## gas-phase silyl group transfer between Ga(C2H5)3 and Si2H6 producing Ga(C2H5)2(SiH3) and SiH3CH2CH3
PBE0-D3(BJ)//ωB97X-D3(BJ) results
remark: not checked against measurements
reaction enthalpy ΔH_r (298 K): -27.5 kJ mol⁻¹

## diamond cubic Si (Fd-3m), As on Si's site next to a vacancy of Si, charge 0, spin 1/2, about Cs symmetry, nucleus: Si with 4 Si at 2.36 Å, 5.92 Å from the atom with the most spin, mean of 2 alike
DD-PBE0 on HSE06 geometries results
N↑ − N↓ in the atom's Voronoi cell: 0.016 electrons

## β-Si3N4(0001) surface with 6.0 NH2/nm² and 6.0 NH/nm², reaction N-H* + N-Hf(NH2)3* → (N)2Hf(NH2)2* + NH3 (condensation; following N-H* + HfCl4 → N-HfCl3* + HCl and then N-HfCl3* + NH3 → N-HfCl2(NH2)* + HCl and then N-HfCl2(NH2)* + NH3 → N-HfCl(NH2)2* + HCl and then N-HfCl(NH2)2* + NH3 → N-Hf(NH2)3* + HCl; the grafted Hf is bonded to one N and two NH2 of the surface), 1.50 nm² cell
r²SCAN+rVV10 results
remark: not checked against measurements
reaction energy including product desorption: 0.00 eV
reaction energy to separated products at the most favourable site found: -0.05 eV
E_rxn, adsorbed final state, no desorption: -0.39 eV
E_des of the gaseous product: 0.39 eV

## Sm:HfO2 in the non-polar Pbcn phase, with Sm on 6.25% of cation sites and compensating V_O on 1.56% of O sites, stress-free, one quasi-random Hf30Sm2O63 cell
PBEsol results
remark: not checked against measurements
minimum pseudocubic lattice parameter: 4.979 Å
intermediate pseudocubic lattice parameter: 5.202 Å
largest pseudocubic lattice parameter: 5.653 Å

## free sheet of graphene, one impact of a neutral 25 eV Ar atom, incident along the normal, on a line that passes 1.10 Å from C at the top and 1.11 Å from C at the top, slab at 0 K, depths below the host's highest atom, negative above it
r²SCAN molecular dynamics results
remark: one trajectory, not a mean
kinetic energy (KE) of the substrate atoms at a simulation time of 1.2 fs: 0.00 eV
kinetic energy (KE) of the substrate atoms at a simulation time of 7.1 fs: 0.00 eV
kinetic energy (KE) of the substrate atoms at a simulation time of 13.2 fs: 0.11 eV
kinetic energy (KE) of the substrate atoms at a simulation time of 20.2 fs: 2.27 eV
kinetic energy (KE) of the substrate atoms at a simulation time of 22 fs: 3.59 eV
kinetic energy (KE) of the substrate atoms at a simulation time of 48.9 fs: 11.30 eV

## wurtzite GaN with Ca on 33.3% of the cation sites and Ta on 16.7% of the cation sites, stress-free, one quasi-random Ga24Ca16Ta8N48 cell
PBEsol results
remark: not checked against measurements; functionals disagree widely
electromechanical coupling factor kt²: 9.7 %

## the aqueous conversion of [SbF(OH)2(H2O)] (seesaw, singlet) to [SbF(OH)2(H2O)2] (square pyramidal, singlet), balanced by liquid water
ωB97M-V/SMD//B3LYP-D4 with no outer waters results
remark: not checked against measurements
standard Gibbs energy change (ΔG°, 25 °C): 10.4 kJ mol⁻¹

## dried amorphous SiO2, with strained, exposed Si and 1.4 free OH per nm², surface O atom (bonded to Si, and to O of the adsorbate; 0.5 Å below the adsorbate-free surface's top heavy atom) beside adsorbed atomic O, coverage 0.69 per nm²
HSE06 ΔSCF on r²SCAN+rVV10 geometries results
remark: its lab check passed, but had no case like this; one small patch, and a learned potential made the glass; the surface is metastable, as it has a lower form; a bond of the surface opens; less sure, as electrons probably drifted into a level that the hole pulls down
O 1s core ionization energy (relative to the vacuum level of the surface with no adsorbate, calibrated using one experimental peak): 539.59 eV
oxygen 1s core-electron binding energy shift (ΔCEBE) from the same level in the substrate: 1.43 eV

## bare, unpassivated (10-10) AlN, surface N atom (bonded to 3 Al, and to C of the adsorbate; 0.3 Å below the adsorbate-free surface's top heavy atom) beside intact adsorbed CO2, coverage 1.08 per nm²
HSE06 ΔSCF on r²SCAN+rVV10 geometries results
remark: its lab check passed, but had no case like this
N 1s core ionization energy (relative to the vacuum level of the surface with no adsorbate, calibrated using one experimental peak): 402.65 eV
nitrogen 1s core-electron binding energy shift (ΔCEBE) from the same level in the substrate: 1.52 eV

## gas-phase reaction SiCl3N(C(CH3)(NCH(CH3)2))(CH(CH3)2) → SiCl3N(C(CH3)(NCHCH3))(CH(CH3)2) + CH3
PBE0-D3(BJ) results
remark: not checked against measurements
heat of reaction, ΔH, at 298 K: 304.5 kJ mol⁻¹
Δ_rS(298 K, 1 bar): 188 J/(mol K)

## rock-salt TiN (Fm-3m), O migration by the vacancy mechanism, path: the lowest for long-range travel, on N's site, paired with a vacancy of N
PBEsol results
remark: a rival form or path lies close; not checked against measurements
lowest eigenvalue of the saddle-point elastic dipole tensor relative to the orientation-averaged ground state (positive for lattice expansion): 5.5 eV
intermediate principal value of the saddle-point elastic dipole tensor relative to the orientation-averaged ground state (positive = expansive): 8.0 eV
largest principal value of the saddle-point elastic dipole tensor relative to the orientationally averaged ground-state dipole tensor (positive for lattice expansion): 19.9 eV

## reaction Si2H6* + Br* → SiH3SiH2* + HBr* on Si-terminated C54-TiSi2(111) precovered with 8.8 Br per nm², 1.36 nm² cell
optB88-vdW//rev-vdW-DF2 results
remark: not checked against measurements; the surface itself rearranges; an adsorbed state may be short-lived; the layer rearranges into a higher form than its reference, and a lower one may exist; the layer has a lower arrangement that the search missed; the search may have missed a lower arrangement of the layer; may include a further rebuilding of the surface; the layer is metastable
reaction energy relative to isolated adsorbed species, without coadsorbate interactions: 1.46 eV